CrNaO₂ in No. 166, at p = 10 GPa / DFT (PBEsol) / mean magnitude of the group velocity on the Fermi surface 1.284 10⁵ m/s / largest single-site spin moment (m_max) 2.310 μ_B
EuTe in Fm-3m / r2SCAN meta-GGA / mean magnitude of the group velocity on the Fermi surface 1.678 10⁵ m/s / largest single-site spin moment (m_max) 6.552 μ_B; vs experimental value: ordered moment 6.94 μB (NaCl type, for Eu, extrapolated to 0 K)
L11 CuNi in No. 166, ε_[11̄00] = -2.4%, uniaxial / DFT-LDA / mean magnitude of the group velocity on the Fermi surface 3.761 10⁵ m/s / elastic strain energy 5.518 meV atom⁻¹
HfZr in No. 187, at p = 4.5 GPa / DFT (PBE) (remark: doubtful) / mean magnitude of the group velocity on the Fermi surface 3.100 10⁵ m/s